DFT results

Formula & Method & Remark & Result \\
\hline
a single Rh adatom on bare β-Mo2N(001) & rev-vdW-DF2 & - & d$_{TS}$(ad–N), shortest, lowest-barrier hop 1.98 Å; adatom height at the transition state of the easiest hop, relative to the clean surface's outermost atom 1.50 Å; net atomic charge from Bader analysis at the saddle of the easiest hop -0.23 e; magnitude of the adatom's Hirshfeld magnetic moment (spin only) at the easiest hop's transition state 0.00 μ_B \\
one chromium atom adsorbed on the bare (0001) face of β-phase Si$_3$N$_4$ & r2SCAN+rVV10 & the adatom is metastable, as it's lower once it enters or rearranges the surface; it lies within the top layers, so is no ordinary adatom; functionals disagree on its spin; the surface is metastable, as it has a lower form & d$_{min}$(adatom–N) at the lowest-energy adsorption site 2.10 Å; vertical distance above the outermost atom of the clean surface, at the minimum-energy site 0.17 Å; net atomic charge from Bader analysis at the most stable site 1.20 e; adatom spin moment magnitude (Hirshfeld) at the preferred adsorption site 3.72 μ_B \\